Formula & System & Method & Remark & Result \\
\hline
restructured clean m-HfO$_2$(001) after substituting 2 Cl for each of 2.8 O atoms per nm² & cell area 1.05 nm² & r²SCAN+rVV10 & a rebuilt layer, which a real surface needn't reach; from a provisional projection & baseline mean ICOHP per surviving Hf–O back bond, prior to modification, surface Hf that goes on to bond 2 added Cl -4.94 eV; average Hf-O back-bond ICOHP after surface modification (unbroken bonds, surface Hf with 2 added Cl) -5.05 eV \\
previously adsorbate-free noncrystalline InGaZnO$_4$ surface in which 3.4 oxygen atoms per nm² have been exchanged for sulfur & cell area 1.16 nm² & r²SCAN+rVV10 & from a provisional projection; one patch of a glass that a learned potential made & baseline mean ICOHP per surviving Ga–O back bond, prior to modification, surface Ga that goes on to bond 1 added S -5.49 eV; average Ga-O back-bond ICOHP after surface modification (unbroken bonds, surface Ga with 1 added S) -5.48 eV \\
α-cristobalite SiO$_2$(101) with 4.9 Q3 silanols per nm² before adsorption, after taking up 0.6 HCl per nm² & cell area 1.63 nm² & r²SCAN+rVV10 & from a provisional projection & baseline mean ICOHP per surviving Si–O back bond, prior to modification, surface Si that goes on to bond 1 added Cl -9.00 eV; average Si-O back-bond ICOHP after surface modification (unbroken bonds, surface Si with 1 added Cl) -8.94 eV \\
HCl-modified α-Al$_2$O$_3$(0001) (15.3 molecules/nm² adsorbed on the bare surface) & cell area 1.37 nm² & r²SCAN+rVV10 & a rebuilt layer, which a real surface needn't reach; from a provisional projection & average ICOHP of the intact Al–O back bonds before surface modification (lifted surface Al bonded to 2 added Cl) -6.44 eV; mean ICOHP of unbroken Al–O backbonds after surface modification (lifted surface Al bound to 2 added Cl) -5.41 eV \\